Crystal	System	Method	Remark	Reaction enthalpy at 298 K [eV]
reaction Ni(acac)2(g) + 4/3 Al(CH3)3(g) → Ni(s) + 4/3 Al(acac)(CH3)2(g) + 2/3 CH3C(CH2)OH(g) + 7/6 C2H4(g) + 1/3 CO2(g)	acac: acetylacetonate	ωB97M-V with measured sublimation enthalpies	this method missed its lab check	-2.38